First-principles data

A surface Co atom (bonded to 9 Co, and to Pt of the adsorbate; 0.1 Å below the adsorbate-free surface's top heavy atom) beside reacted Pt(MeCp)Me3 (split into C7H10Pt (on Co) and 2 × CH3 (on Co)) on bare Co(0001) surface (areal coverage of 1.19 per square nanometer) was studied in r²SCAN ΔSCF on r²SCAN+rVV10 geometries (remark: its lab check passed, but had no case like this; other products may be lower; about the mean of a spin-split line), where its ΔEB(Co 2p3/2) relative to the substrate line equals 0.10 eV, its ΔBE_initial(Co 2p3/2) vs. substrate peak equals 0.15 eV and its screening component of the substrate-referenced cobalt 2p3/2 binding-energy shift equals -0.05 eV.